## Ti4TaRu (space group C2/m)
r2SCAN+D3(BJ)+SOC results
remark: doubtful: it includes the strain energy of another functional's geometry
ΔH<sub>f</sub>: -0.3 eV atom⁻¹

## RbSr<sub>2</sub>BiO<sub>5</sub> (space group No. 71)
GGA-PBEsol results
ΔH<sub>f</sub>: -2.0 eV atom⁻¹